diffusion of the pair of substitutional Ge and a vacancy on Si sites along the (114)[1-10] symmetric tilt grain boundary in C11b WSi2 by RPBE (remark: not checked against measurements; may be too low, as the bulk's cell is small) → E_seg relative to the same defect in bulk WSi2 (negative = bound) -2.29 eV
m-ZrO2, pair made of Ga incorporated on the Zr sublattice and Cl incorporated on the O sublattice, charge +1, spin 1/2, on the O site with 3 Zr at a mean 2.09 Å, about C1 symmetry, nucleus: Zr with 7 O at 2.05 to 2.30 Å, 2.05 Å from the atom with the most spin by PBEsol on HSE06 geometries (remark: this charge is never the stable one; the isotropic part lacks core polarization) → ⁹¹Zr anisotropic hyperfine coupling constant b (A∥ = a + 2b) -0.46 MHz
amorphous ternary oxide containing gallium and zinc in a mole ratio of 5 to 1, O atom (bonded to 3 Ga; 3.79 Å from the defect) at interstitial H (charge -1; as a hydroxyl; nearest metals Zn at 2.3 Å, Ga at 2.3 Å, Ga at 2.4 Å, Ga at 2.7 Å and Ga at 3.0 Å) by r2SCAN (remark: such values missed their lab check; a learned potential made the glass; metals trap two of the electrons; includes a lasting rearrangement of the glass) → oxygen-17 quadrupolar coupling C_Q 4.09 MHz, asymmetry η_Q of the quadrupole coupling tensor 0.24
a-In2O3, In atom (with a share of the trapped electrons; neighbours O at 2.09, 2.13, 2.27 and 2.29 Å; nearest metal In at 2.82 Å; 2.5 Å from the defect) at interstitial H (charge -1; as a hydroxyl; nearest metals In at 2.5 Å, In at 2.6 Å, In at 2.8 Å, In at 2.9 Å and In at 3.3 Å) by LAK ΔSCF on r²SCAN geometries (remark: not checked against measurements; a learned potential made the glass; it may ionize in a larger cell; metals trap two of the electrons, and in HSE06 such forms are almost never as stable as charge +1; without the cell's charged background, about 0.2 eV higher per unit of positive charge) → ΔBE(In 3d) relative to the In mean in the defect-free film -0.27 eV
PF3 adsorbed on Ni/Si-terminated NiSi(010) (axes b < a < c) by rev-vdW-DF2 (remark: this method missed its lab check on binding energies) → adsorption Gibbs free energy ΔG_ads(T, p) at T = 200 °C and p = 10 Pa, harmonic approximation 0.21 eV, adsorption Gibbs free energy ΔG_ads(T, p) at T = 300 °C and p = 10 Pa, harmonic approximation 0.46 eV, adsorption Gibbs free energy ΔG_ads(T, p) at T = 400 °C and p = 10 Pa, harmonic approximation 0.70 eV
reaction Ru(CH2CHCHCH2)(PhEt)* → Ru(CH2CHCHCH2)* + PhEt* on Ru(0001) precovered with 10.1 H per nm², 1.59 nm² cell, PhEt: ethylbenzene by RPBE//rev-vdW-DF2 (remark: an adsorbate's ring lies on the surface, and has nearly left its metal; the search may have missed a lower arrangement of the layer) → forward activation barrier from the adsorbed reactant 0.07 eV
near-interface Ge dangling bond with three O back-bonds at GeO2/Ge(110), 2.0 Å into the amorphous GeO2 from interface 2, total charge 0, reaction: Ge• + H2 → Ge-H + H by r²SCAN + harmonic transition-state theory (remark: one path at one site in one model; an end point may not be fully relaxed; only H's modes are counted; no tunnelling; not checked against measurements) → forward kinetic isotope effect, k_H/k_D, at 125 °C 3.7, forward kinetic isotope effect, k_H/k_D, at 400 °C 2.5
2nd TS of Ge-O scission in GeO2 wet etching (etchant HF, water solvent, cluster model Ge(OH)3-OGe(OH)3), no further explicit waters, etchant at 1 mol/L, associative path; at this point: Ge-O breaks and H transfer by ωB97M-V/SMD//B3LYP-D4 → Wiberg bond order (WBO) of the germanium–oxygen bond to the leaving group 0.37, intrinsic atomic orbital partial charge on the central germanium atom 1.81 e, IAO charge q(O) of the leaving atom -0.90 e
clean W(110) surface, one impact of a neutral 50 eV Ar atom, at peak projectile force in an impact at 75° to the surface normal on a slab at 0 K, incoming line at perpendicular distances of 1.83 and 1.43 Å from two uppermost W atoms by r²SCAN+rVV10 on r²SCAN geometries (remark: not checked against measurements; one trajectory, not a mean) → E_pot relative to the resting slab plus the isolated projectile 3.49 eV
HfZrO4 (space group Pc), pair made of Ti incorporated on the Hf sublattice and F incorporated on the O sublattice, polar orthorhombic phase, Hf and Zr in alternate (001) planes, charge +2, spin 1/2, on the O site with 1 Hf and 2 Zr at a mean 2.11 Å, about C1 symmetry, nucleus: O with 1 Ti at 1.88 Å, 1 Zr at 2.28 Å and 1 Hf at 2.53 Å, 2.22 Å from the atom with the most spin by PBEsol on HSE06 geometries → ¹⁷O isotropic hyperfine coupling constant -31.8 MHz, ¹⁷O dipolar hyperfine coupling T (A∥ = a_iso + 2T) -57.6 MHz, oxygen-17 quadrupole coupling constant (QCC) -5.07 MHz, Voronoi atomic spin population ρ 0.378 electrons
rutile SnO2 (space group P42/mnm), Al on Sn's site next to F on O's site, charge +1, spin 1/2, about Cs symmetry, nucleus: O with 1 Al at 1.93 Å and 2 Sn at 2.09 to 2.11 Å, 2.66 Å from the atom with the most spin, mean of 2 alike by HSE06 → l = 1 component of the spin population in the atom's PAW sphere 0.044 electrons
ZnSnO3 (amorphous), reaction Sn-O + HF → Sn-F + H-O of one molecule with one Sn-O bond, single typical site, bond length 2.08 Å, first shell of target Sn: 6 O, of leaving O: 2 Zn and 2 Sn, angles to the bond at O: 100°, 102°, 129° by r²SCAN+rVV10 (remark: this method missed its lab check on reaction energies; a learned potential made the glass; other bonds change too; the search is unsure in glasses with a metal; the molecule falls apart with no barrier; the attacked bond doesn't fully break; includes a lasting rearrangement of the glass) → Gibbs energy of reaction Δ_rG (25 °C, all partial pressures 1 bar) 0.19 eV, Gibbs energy of reaction Δ_rG (400 °C, all partial pressures 1 bar) 0.76 eV, Gibbs energy of reaction Δ_rG (900 °C, all partial pressures 1 bar) 1.50 eV